Crystal, Symmetry, Case, Method, Remark, Total spin-up minus spin-down population of the Mn atoms [electrons], Total spin-up minus spin-down population of the O atoms [electrons], Total spin-up minus spin-down population of the Ti atoms [electrons]
anatase TiO2, I41/amd, "Mn on Ti's site, charge +1, spin 2, about Cs symmetry", HSE06 hybrid DFT, "a lower, rearranged state exists; a state with opposed spins is lower; the ground state is unsure", 2.84, 1.16, 0.00